{"formula": "amorphous In-Ga-Zn oxide (In:Ga:Zn = 1:1:2)", "case": "Ga atom (with a share of the trapped electrons; neighbours O at 1.82, 1.87 and 1.91 Å; nearest metal Ga at 2.54 Å; 1.75 Å from the defect) at an O vacancy (charge 0; the missing O was bonded to 2 Ga and 1 Zn; nearest metals Ga at 1.5 Å, Ga at 1.7 Å, Zn at 2.0 Å, Zn at 3.5 Å and Ga at 3.6 Å)", "xc": "r²SCAN", "remark": "not checked against measurements; a learned potential made the glass; with the core hole its sign may differ", "Ga 1s BE shift (initial state only) vs. mean Ga BE of the defect-free film [eV]": 0.09, "defect-induced initial-state shift in the Ga 1s binding energy of the same atom [eV]": 0.35}
{"formula": "amorphous multicomponent oxide with In, Ga and Zn cations in a mole ratio of 1:4:1", "case": "Ga atom (with a share of the trapped electrons; neighbours O at 1.92, 1.93, 2.11 and 2.11 Å; nearest metal Ga at 2.48 Å; 2.54 Å from the defect) at an O vacancy holding one H (charge -1; as H on metal; the missing O was bonded to 1 In and 3 Ga; nearest metals Ga at 1.8 Å, Ga at 2.0 Å, In at 2.5 Å, Ga at 2.5 Å and Ga at 3.1 Å)", "xc": "r²SCAN", "remark": "not checked against measurements; a learned potential made the glass; metals trap two of the electrons, and in HSE06 such forms are almost never as stable as charge +1; without the cell's charged background, about 0.2 eV higher per unit of positive charge; with the core hole its sign may differ", "Ga 1s BE shift (initial state only) vs. mean Ga BE of the defect-free film [eV]": -0.26, "defect-induced initial-state shift in the Ga 1s binding energy of the same atom [eV]": -0.14}